Computed values

DFT (PBEsol) predicts that substitutional Ti on the Zr site in ZrSiS (#129) (-2.4% (001) epitaxial strain, dopant fraction 1/8) has a lattice parameter along the a axis of 3.438 Å, a c lattice constant of 8.112 Å, an average nearest-neighbor distance at the 9-coordinate dopant site of 2.656 Å and a change in cell volume per atom of -0.860 %.
SevenNet-0 (machine-learned potential) gives HfTi2CN2 (#44) a lowest optical-branch frequency at the BZ center (negative for an imaginary mode) of 127.1 cm⁻¹.
HSEsol gives the (110) facet of BN (#216) (thickness t = 11.5 Å) an electron affinity of 3.74 eV. As measured, BN (cubic, F-43m) has an electron affinity of -0.3 eV.
MACE-MPA-0 (machine-learned potential) predicts that the (11-20) facet of Ga5P4As (#160) (thickness t = 5.9 Å) has a specific surface energy of 0.70 J/m^2.